Calculated properties

* M-Nb2O5, -2% uniaxial strain along [110]: r²SCAN+SOC energy relative to the unstrained cell 5.372 meV/atom, uniaxial stress, positive in tension -6.162 GPa
* Hf2 S5 Se1 V1 (Cm), at 2 GPa: HSE06 magnetic moment 0.11 μB per atom